Tl₂Cr₂PbO₈ (space group R3̄m), Ge-on-Cr substitution, 1 out of 4 | r²SCAN | lattice parameter a: 5.723 angstrom | unit-cell edge length c: 22.11 angstrom | ⟨d⟩ from the doped site to its 4 NNs: 1.754 angstrom | atomic volume change ΔΩ/Ω0: 0.917 %
CdGaBiTe (space group R3m) | r²SCAN | lattice parameter a: 4.539 angstrom | unit-cell edge length c: 22.59 angstrom | mass density: 6.413 g/cc | mean nearest-neighbor separation: 2.743 angstrom | average distance from Ga to its 4 nearest neighbors: 2.742 angstrom
Cu₃Si (space group C2/m) | r²SCAN | lattice parameter a: 5.084 angstrom | b-axis lattice constant: 5.089 angstrom | unit-cell edge length c: 7.612 angstrom
TaMo₃Ge₄Si₄ (space group Pm), Ga-on-Si substitution (next to 3 Ge, 3 Mo, 2 Si and 1 Ta), 25% Ga doping | r²SCAN | lattice parameter a: 6.291 angstrom | b-axis lattice constant: 3.374 angstrom | unit-cell edge length c: 8.701 angstrom | ⟨d⟩ from the doped site to its 9 NNs: 2.656 angstrom | atomic volume change ΔΩ/Ω0: 1.555 %